Calculated properties

According to DFT-r2SCAN, Au3Cd5 (I4/mcm) has a ρλ along the worst axis of 23.9 ×10⁻¹⁶ Ω m².

At the DFT-r2SCAN level, NbPd9Ga2 (P4/mmm) shows an average net Bader charge per Nb atom of 1.56 e, an average net Bader charge per Pd atom of -0.32 e and an average net Bader charge per Ga atom of 0.66 e.

At the r2SCAN+SOC level, KBe2F5 (C2) shows a VB spin splitting of 20 meV and a conduction-electron spin splitting of 0.00 meV.

At the DFT-r2SCAN level, HfSb (P213) shows an ε″ (interband, 0.5 eV) of 22, an ε″ (interband, 0.75 eV) of 16, an ε″ (interband, 1 eV) of 15, an ε″ (interband, 1.25 eV) of 19, an ε″ (interband, 1.5 eV) of 18 and an ε″ (interband, 2 eV) of 18.

At the DFT-r2SCAN level, Y3MgN (Cmmm) shows a volume-normalised absorption cross-section of a small spherical particle in water over 400–700 nm of 21 μm²/μm³ and a volume-normalised absorption cross-section of a small spherical particle in water over 700–1350 nm of 7.9 μm²/μm³.

According to DFT-r2SCAN, Sr2Ir2Zn3 (C2/m) has an ε″ (interband, 0.5 eV) of 77, an ε″ (interband, 0.75 eV) of 51, an ε″ (interband, 1 eV) of 28, an ε″ (interband, 1.25 eV) of 25, an ε″ (interband, 1.5 eV) of 21 and an ε″ (interband, 2 eV) of 13.

According to r2SCAN+rVV10, Zn3Sb2(NH3)12S8·2NH3 (P-1) has an average net Bader charge per Zn atom of 1.18 e, an average net Bader charge per Sb atom of 1.67 e, an average net Bader charge per N atom of -1.19 e, an average net Bader charge per H atom of 0.41 e and an average net Bader charge per S atom of -0.94 e.

At the DFT-r2SCAN level, Sr4Ge5Si2 (P2/m) shows a ΔHf of -0.50 eV atom⁻¹.

At the r2SCAN+SOC level, Cs2RbHgF5 (Immm) shows a VB spin splitting of 0.00 meV, a linear-in-k valence-band spin-splitting parameter of 0.00 eV Å, a conduction-electron spin splitting of 0.00 meV and a conduction-band spin-splitting coefficient α of 0.00 eV Å.

At the DFT-HSE06 level, SrPuNi2P2 (P-3m1) shows a calculated bandgap energy of 0.00 eV.

At the DFT-r2SCAN level, Y3Ru2Tl (P4/mmm) shows a mean imaginary part of the interband dielectric function from 800 to 2500 nm of 20.

According to r2SCAN+rVV10, Cs2MnSiSe4 (Fddd) has a minimum Si–Se interatomic distance of 2.29 Å, a minimum Mn–Se interatomic distance of 2.51 Å and a minimum Cs–Se interatomic distance of 3.63 Å.